1. amorphous In-Zn-O with In:Zn = 2:1, Zn atom (neighbours O at 1.92, 1.96 and 1.97 Å; H at 1.72 Å; nearest metal In at 3.05 Å; 1.72 Å from the defect) at interstitial H (charge -1; as H on metal; nearest metals Zn at 1.7 Å, In at 1.8 Å, Zn at 3.0 Å, In at 3.2 Å and In at 3.3 Å): r2SCAN ΔSCF (remark: not checked against measurements; a learned potential made the glass; usually not the lowest form at this charge; without the cell's charged background, about 0.2 eV higher per unit of positive charge) Zn 2p chemical shift in binding energy, referenced to the average of all Zn sites in the defect-free film 0.16 eV
2. non-crystalline In–Ga–Zn oxide with [In]:[Ga]:[Zn] = 2:1:2, Zn atom (neighbours O at 1.94, 1.99 and 2.05 Å; H at 1.59 Å; nearest metal Zn at 3.02 Å; 1.59 Å from the defect) at interstitial H (charge -1; as H on metal; nearest metals Zn at 1.6 Å, Zn at 1.7 Å, Ga at 2.8 Å, Zn at 3.3 Å and Ga at 3.3 Å): LAK ΔSCF on r2SCAN geometries (remark: not checked against measurements; a learned potential made the glass; usually not the lowest form at this charge; without the cell's charged background, about 0.2 eV higher per unit of positive charge) Zn 2p chemical shift in binding energy, referenced to the average of all Zn sites in the defect-free film 0.12 eV
3. a-InGaZnO<sub>4</sub> cooled at a rate of 270 × 10¹² K/s, Zn atom (neighbours O at 1.93, 2.01 and 2.02 Å; H at 1.65 Å; nearest metal Zn at 2.98 Å; 1.65 Å from the defect) at an O vacancy holding one H (charge +1; as H on metal; the missing O was bonded to 1 In and 2 Zn; nearest metals Zn at 1.8 Å, In at 2.2 Å, Zn at 2.3 Å, In at 2.8 Å and Ga at 3.1 Å): r2SCAN ΔSCF (remark: not checked against measurements; a learned potential made the glass; includes a lasting rearrangement of the glass; without the cell's charged background, about 0.2 eV higher per unit of positive charge) Zn 2p chemical shift in binding energy, referenced to the average of all Zn sites in the defect-free film 0.28 eV
4. amorphous In-Zn-O with In:Zn = 1:5, Zn atom (neighbours O at 1.91, 1.92 and 1.94 Å; nearest metal Zn at 2.99 Å; 2.37 Å from the defect) at an O vacancy (charge +2; the missing O was bonded to 4 Zn; nearest metals Zn at 2.0 Å, Zn at 2.4 Å, Zn at 2.4 Å, Zn at 2.5 Å and Zn at 3.2 Å): HSE06 ΔSCF on r2SCAN geometries (remark: not checked against measurements; a learned potential made the glass; includes a lasting rearrangement of the glass; without the cell's charged background, about 0.2 eV higher per unit of positive charge) Zn 2p chemical shift in binding energy, referenced to the average of all Zn sites in the defect-free film 0.91 eV